Computed values

| crystal | symmetry | theory | remark | formation energy per atom [eV atom⁻¹] |
|---|---|---|---|---|
| HfPtSe4 | P-3m1 | r²SCAN+rVV10 | - | -1.0 |
| AlLuO$_{3}$ | R3c, rhombohedral | GGA-PBE | - | -3.2 |
| C$_{3}$GeSi$_{5}$Sn | Cm, monoclinic | r²SCAN | doubtful: it includes the strain energy of another functional's geometry | 0.3 |
| Au$_{2}$Ba | P6/mmm, hexagonal | PBE+D3(BJ) | doubtful: it includes the strain energy of another functional's geometry | -0.7 |
| ordered HgTe$_{0.25}$S$_{0.75}$ | P$\bar{4}$3m, cubic | SCAN | doubtful: it includes the strain energy of another functional's geometry | -0.1 |
| ZrV2H4 | I41/a | PET-OMat-S (machine-learned potential) | - | -0.3 |
| A15 AuNb$_{3}$ | - | DFT-LDA | - | -0.2 |
| GeHfN$_{8}$Sn$_{4}$ | Pm, monoclinic | GGA-PBE | doubtful: it includes the strain energy of another functional's geometry | 0.0 |
| NbRu$_{2}$Ti | P4/mmm, tetragonal | GGA-PBE | doubtful: it includes the strain energy of another functional's geometry | -0.5 |
| Ba$_{3}$Cd$_{2}$Sb$_{4}$ | C2/m, monoclinic | TPSS | doubtful: it includes the strain energy of another functional's geometry | -0.8 |
| ordered Ba$_{0.75}$Sr$_{0.25}$ | Fm$\bar{3}$m, cubic | SevenNet-l3i5 (machine-learned potential) | - | 0.0 |
| Ge$_{2}$Sc$_{2}$Se$_{5}$ | P$\bar{3}$m1, trigonal | PET-MAD-S 1.6 (machine-learned potential) | doubtful: it includes the strain energy of another functional's geometry | -1.1 |